Sn4PdCo2 (R-3m) / DFT-HSE06 (remark: without LO-TO splitting) / maximum zone-center phonon frequency (no LO-TO splitting) 221 cm⁻¹
ScAl2B2N5 (Imm2) / DFT-HSE06 / atomic volume 9.0 Å^3/atom